compound & symmetry & case & theory & remark & result \\
\hline
3R graphite (C) & - & substitutional Li (LiC), sublattice concentration 1/50 & r2SCAN+rVV10 & doubtful: the k-mesh, or the interpolation on it, may be too coarse & relative change in volume per atom 2.801 % \\
K1 Li1 Te1 & P4/nmm & - & AK13 & doubtful & directional harmonic mean hole mass ⟨1/m_h*⟩⁻¹ 1.253 m₀ \\
Y3Cu2Zn4 & C2/m & (001) surface, 7.6 Å film & HSE12s & - & calculated E_gap 0.0 eV \\
O15 Sb2 Sr5 Ta2 & P3m1 & - & MACE-MPA-0 (machine-learned potential) & - & cell volume per atom 14 Å^3/atom \\
Cu2 Mn1 Zn6(001) surface & C2/m & 11.3 Å thick film & PBEsol & not the ground state & calculated E_gap 0.0 eV \\
Mo2 Nb3 W1(100) surface & Cmmm & 9.0 Å thick film & HSEsol & doubtful: the cells may differ in a second way, such as a distortion that only some of them made, so their differences needn't come from the stated change & electron work function 4.6 eV \\
Au1 Ca4 Pd2 & R-3m & neutral vacancy on the Pd sublattice (VPd), 28-atom supercell, referenced to the pure elements & r2SCAN & - & E_form 1.6 eV \\
Ti2PdCu2 & P4/nmm & (110) surface, 6.7 Å film & PBEsol & - & DOS within ~0.2 eV of E_F 0.835 states/eV per atom \\